{"formula": "grain-boundary Rh in bcc Mo, S3 (111)[1-10] symmetric tilt boundary", "case": "most stable interstitial site, solute coverage of 1 atom per 0.69 nm²", "xc": "r²SCAN", "remark": "this method missed its lab check", "energy of the segregated solute minus that of the solute on a substitutional site in bulk Mo [eV]": -0.44}